orthorhombic B2Co5Si (Fmmm, orthorhombic), iron atom occupying a cobalt lattice site (3-fold site), 1 in 20 by PET-OMat-S (machine-learned potential) -> substitutional energy 0.0 eV
MgH6Cu3O6Cl2 (P-3m1), F substituting for O, 1 in 18 by r²SCAN -> substitutional energy 0.0 eV
hexagonal MoN2V (P-6m2, hexagonal), tantalum atom occupying a vanadium lattice site, 1 in 9 by HSE06 (remark: doubtful: it includes the strain energy of another functional's geometry) -> substitutional energy 0.4 eV
TaNbO5 (C2), H substituting for O (site 1 of 6), 1 in 20 by r²SCAN -> substitutional energy 5.1 eV